DFT results

We ran r²SCAN on NiAs-type AlP [P63/mmc] and found that its unscreened free-electron (Drude) plasma energy is 3.12 eV, its smallest principal Drude plasma energy ħω_p is 2.77 eV, its total solar absorptance of an opaque surface is 60 %, its VLT (10 nm film) is 28 %, its width of the hyperbolic region is 0.01 eV and its absorptive part ε2 of the interband dielectric function averaged from 800 to 2500 nm is 1.1.

When La2Ag2In [P4/mbm] is calculated with r²SCAN, the unscreened free-electron (Drude) plasma energy is 3.35 eV, the smallest principal Drude plasma energy ħω_p is 3.03 eV, the lowest plasmon energy is 7.02 eV, the −Re(ε)/Im(ε) at a wavelength of 633 nm is 0.18, the total solar absorptance of an opaque surface is 42 % and the VLT (10 nm film) is 32 %.

When monoclinic Ir3Sn2Ge2 [C2/m] is calculated with r²SCAN, the unscreened free-electron (Drude) plasma energy is 4.49 eV, the smallest principal Drude plasma energy ħω_p is 3.09 eV, the lowest plasmon energy is 18.17 eV, the total solar absorptance of an opaque surface is 43 %, the VLT (10 nm film) is 29 % and the width of the hyperbolic region is 0.00 eV.

When orthorhombic Nb4SiC2 [Cmcm] is calculated with r²SCAN, the unscreened free-electron (Drude) plasma energy is 3.02 eV, the smallest principal Drude plasma energy ħω_p is 2.78 eV, the lowest plasmon energy is 21.85 eV, the total solar absorptance of an opaque surface is 41 %, the VLT (10 nm film) is 19 % and the width of the hyperbolic region is 0.00 eV.

We ran r²SCAN on monoclinic YNi3P2 [C2/m] and found that its unscreened free-electron (Drude) plasma energy is 2.27 eV, its smallest principal Drude plasma energy ħω_p is 1.88 eV, its lowest plasmon energy is 18.97 eV, its total solar absorptance of an opaque surface is 48 %, its VLT (10 nm film) is 31 % and its width of the hyperbolic region is 0.00 eV.

We ran r²SCAN on monoclinic Ca2Au3Zn [Cm] and found that its unscreened free-electron (Drude) plasma energy is 5.20 eV, its smallest principal Drude plasma energy ħω_p is 4.71 eV, its lowest plasmon energy is 8.81 eV, its −Re(ε)/Im(ε) at a wavelength of 633 nm is 0.31, its total solar absorptance of an opaque surface is 35 % and its VLT (10 nm film) is 33 %.

When Mg3In7 [C2/m] is calculated with r²SCAN, the unscreened free-electron (Drude) plasma energy is 7.73 eV, the smallest principal Drude plasma energy ħω_p is 7.23 eV, the lowest plasmon energy is 11.34 eV, the −Re(ε)/Im(ε) at a wavelength of 633 nm is 2.4, the total solar absorptance of an opaque surface is 11 % and the VLT (10 nm film) is 14 %.

When hexagonal NdPdSn [P-62m] is calculated with r²SCAN, the unscreened free-electron (Drude) plasma energy is 2.51 eV, the smallest principal Drude plasma energy ħω_p is 2.14 eV, the lowest plasmon energy is 13.34 eV, the onset of interband transitions is 0.36 eV, the total solar absorptance of an opaque surface is 47 % and the VLT (10 nm film) is 26 %.